## In8PAs7 [Cm], Sn substituting for In (site 5 of 8), 1 in 16
DFT (r2SCAN) results
remark: doubtful
energy of substitution: 1.18 eV

## Pt4InP [P4/mmm], neutral Pt vacancy, 24-atom cell
DFT-LDA results
density of states within about 0.4 eV of the Fermi energy: 0.339 states/eV per atom

## LaSeCl (1 0 0) [Pnma, no. 62], 11.3 Å thick film
DFT (PBEsol) results
calculated electronic band gap: 1.29 eV

## half-Heusler ZrRuSb, Si substituting for Sb (Si_Sb), site fraction 1/8
SG4 results
energy of substitution: 0.82 eV

## BaMgAu [P-62m], (10-10) surface, 7.0 Å film
MACE-MPA-0 (machine-learned potential) results
specific surface energy: 0.43 J/m²

## BaCa2Mg2In2 (11-20) [R-3m, no. 166], 10.2 Å thick film
AM05 results
electron work function: 2.46 eV

## sodalite-type Cd4Al6O12Te, neutral Cd self-interstitial (Cd_i), relative to the pure elements, supercell of 46 atoms
DFT (r2SCAN) results
defect formation enthalpy ΔHf: 2.29 eV

## La4Zn3Ga [R-3m, no. 166]
r2SCAN+SOC results
density of states within about 0.4 eV of the Fermi energy: 0.906 states/eV per atom

## TiCoNi2Al2 [Cmmm]
EAM (force field) results
wavenumber of the lowest-lying optical phonon at the Brillouin zone centre (negative if imaginary): -68.20 cm^-1

## GaAl3P2Sb2 [Cm]
DFT (r2SCAN) results
volume per atom: 24.6 Å³/atom

## SrAu2AgGe [Imm2]
DFT (PBEsol) results
ΔEf: -0.43 eV/atom

## Pd5Cu4 (1 1 0) [I4/mmm, no. 139], 22.7 Å thick film
MEAM (force field) results
specific surface energy: 1.62 J/m²

## HfZrVTe6 [R3]
rVV10 results
density of states within about 0.4 eV of the Fermi energy: 0.518 states/eV per atom
spin polarization around the Fermi energy: 52.80 %
maximum local spin moment: 1.698 μB

## SmSeO3Cl [Pnma], Y substituting for Sm, 1 in 4
MACE-MPA-0 (machine-learned potential) results
energy of substitution: -0.09 eV

## In3SbSe2 [I4/mmm], neutral Se interstitial, 30-atom cell
DFT (r2SCAN) results
maximum host-atom displacement Δr_max: 1.611 Å

## Ti2MoCo [P4/mmm, no. 123]
LAK results
net magnetic moment μ: 0.15 μB per atom